PBEsol run on TaNb7C8 in P2/m, No. 10 finished: mean distance from the C site to its 6 nearest neighbours = 2.224 Å